First-principles data

Compound, Space group, Functional, Result
In6IrO12, R-3, DFT-r2SCAN, energy gain ΔE of the spin-spiral (SS) state vs. the lowest collinear state 0.0 meV per magnetic atom; fraction of the spin-twist energy cost canceled by competing exchange interactions 70 %; deviation from collinearity of the nearest mutually rotated spins in the spin spiral 0.00 degrees; magnitude of the spin-spiral wave vector q 0 ° per nm
spinel Y2MgS4, Fd-3m, TASK, calculated difference between the minimum direct gap and the fundamental gap with the TASK functional 0.00 eV